Simulation summary

H2S adsorbed on amorphous Al2O3 with 7.2 F per nm², coverage 0.90 per nm², intact
functional: r²SCAN+rVV10
remark: one small patch, and a learned potential made the glass; the surface is metastable, as it has a lower form; a bond of the surface opens
adsorbate charge state from Bader charge analysis (net charge, electron gain negative): 0.06 e
E_vac(after adsorption) − E_vac(before adsorption): -0.43 eV

adsorbed SiH₃ on Mo(110)
functional: rev-vdW-DF2
sum of net atomic Bader charges over the adsorbate: -0.53 e
work function change upon adsorption at one adsorbate per 1.12 nm²: -0.12 eV
highest harmonic vibrational frequency of the adsorbate: 2129 1/cm

adsorbed OC(O)C(O)O on Cu(111)
functional: rev-vdW-DF2
sum of net atomic Bader charges over the adsorbate: -1.31 e
work function change upon adsorption at one adsorbate per 0.9 nm²: 1.05 eV
highest harmonic vibrational frequency of the adsorbate: 1734 1/cm

MeOH adsorbed on a free monolayer of MoS2, with one top S in 16 missing, coverage 0.72 per nm², intact
functional: r²SCAN+rVV10
adsorbate charge state from Bader charge analysis (net charge, electron gain negative): -0.01 e
E_vac(after adsorption) − E_vac(before adsorption): -0.25 eV

CH2C(C)CH adsorbed on Ru(0001)
functional: rev-vdW-DF2
sum of net atomic Bader charges over the adsorbate: -0.85 e
work function change upon adsorption at one adsorbate per 1.02 nm²: -0.41 eV
highest harmonic vibrational frequency of the adsorbate: 3113 1/cm

CF3COOH adsorbed on bare θ-TaN(0001), ending in Ta, coverage 1.12 per nm², intact
functional: r²SCAN+rVV10
remark: the surface is metastable, as it has a lower form; at best metastable, as a reacted form is lower in r2SCAN+rVV10
adsorbate charge state from Bader charge analysis (net charge, electron gain negative): -1.27 e
change in surface work function due to the adsorbate: -0.39 eV

EtOH adsorbed on fluorinated monoclinic HfO2(-111), with 18.3 F per nm², coverage 0.76 per nm², intact
functional: r²SCAN+rVV10
remark: the surface is metastable, as it has a lower form; a bond of the surface opens
adsorbate charge state from Bader charge analysis (net charge, electron gain negative): 0.10 e
E_vac(after adsorption) − E_vac(before adsorption): -0.59 eV

adsorbed Ni(NO) on Ni(111)
functional: rev-vdW-DF2
remark: a ligand is bound by another atom than usual
sum of net atomic Bader charges over the adsorbate: -0.47 e
work function change upon adsorption at one adsorbate per 0.85 nm²: -0.19 eV
highest harmonic vibrational frequency of the adsorbate: 1105 1/cm